Simulation summary

At the r2SCAN level, Ir3NbY2 (P6_3/mmc) shows an electric field gradient Vzz at Ir of 17.1 ×10²¹ V/m², a ηQ(Ir) of 0.62, an absolute value of eQV_zz/h at the iridium nucleus of 337 MHz and a highest nuclear quadrupole resonance frequency of iridium of 179 MHz.